First-principles data

| compound | theory | remark | result |
|---|---|---|---|
| Al(CH3CH(CH2)CH3)3F adsorbate on the (110) face of IrAl terminated by aluminum and iridium | RPBE//rev-vdW-DF2 | the same calculation in rev-vdW-DF2 missed its lab check; a bond is so stretched that an adsorbate may be little more than its pieces | E_form using solid Al and CH4, HF and H2 gases as references 8.82 eV |
| Ti(CH3CH(CH3)O)(NH3) adsorbed on N/Ti-terminated TiN(100) | r2SCAN+rVV10//rev-vdW-DF2 | the same calculation in rev-vdW-DF2 missed its lab check | reaction energy of formation from solid titanium and the gases CH4, H2O, NH3 and H2 0.62 eV |